Calculated properties

[GGA-PBE] Ba3AlAs3 in Cmce, neutral As vacancy (next to 2 Al), 28-atom cell, from the pure elements (remark: doubtful: it includes the strain energy of another functional's geometry): defect formation energy = 2.65 eV
[GGA-PBE] cubic Si3N4, neutral missing Si atom (4-fold site), 28-atom host supercell, N-rich regime: defect formation energy = 6.92 eV
[GGA-PBEsol] orthorhombic CaF2, neutral missing F atom (3-fold site), 24-atom host supercell, F-rich regime: defect formation energy = 6.56 eV
[SevenNet-0 (machine-learned potential)] HfZr2TiO8 (hafnium zirconium titanium oxide) in C222, neutral Hf antisite on the Zr site, supercell size: 36 atoms, reference: pure elements: defect formation energy = -0.69 eV
[RPBE] InAl3O6 in R3, neutral Al vacancy (site 2 of 3), 40-atom cell, from the pure elements (remark: doubtful: it includes the strain energy of another functional's geometry): defect formation energy = 11.21 eV
[PET-OMAD-S (machine-learned potential)] SnS2 in Fd-3m, neutral Cu interstitial, 24-atom cell, S-rich: defect formation energy = -0.66 eV
[optB86b-vdW] CaCl2-type GeO2, neutral missing O atom, -1% biaxial (100) strain, 24-atom supercell, Ge-rich conditions (remark: doubtful: it includes the strain energy of another functional's geometry): defect formation energy = 1.90 eV
[GGA-PBEsol] Th2AlH4 (thorium aluminum hydride) in I4/mcm, neutral missing H atom, supercell size: 42 atoms, reference: pure elements: defect formation energy = 0.78 eV